Simulation summary

- CoTi2 [P-3m1, trigonal]: PET-OMat-S (machine-learned potential) enthalpy of formation -0.03 eV/atom
- ordered KSnP0.5Sb0.5 [P3m1, trigonal]: GGA-PBE enthalpy of formation -0.33 eV/atom
- CrMnNi2As2 [P-62m, hexagonal], +1.5% biaxial strain in the (0001) plane: GGA-PBEsol density of states within about 0.4 eV of the Fermi energy 0.634 states/eV per atom, spin polarisation in the vicinity of the Fermi level -11.78 %, highest spin moment of any atom 2.993 μB, ΔE vs. the undeformed cell 3.683 meV per atom, average in-plane stress (σxx + σyy)/2 (tensile > 0) 3.168 GPa
- EuPbS2 [R-3m, rhombohedral]: SevenNet-l3i5 (machine-learned potential) volume 26.6 Å^3/atom
- ordered Sn0.5Ge0.5TiO4 [P3, trigonal], at 3 GPa: r²SCAN electron effective mass 1.35 m_e
- Ba2YNbO6 [Fm-3m], -0.75% biaxial strain in the (110) plane: GGA-PBE minimum optical phonon frequency ω_min at the Γ point (imaginary modes negative) -96.05 cm⁻¹, average electronic part of the relative permittivity 4.803, polarization-averaged long-wavelength refractive index 2.192
- ordered MgSe0.25Te0.75 [P-4m2, tetragonal], +1.5% biaxial strain in the (100) plane: HSE06@PBE calculated minimum direct energy gap 2.816 eV
- ordered ScIn0.5Ga0.5Se3 [R3, rhombohedral]: MS2 (remark: doubtful: it includes the strain energy of another functional's geometry) enthalpy of formation -1.12 eV/atom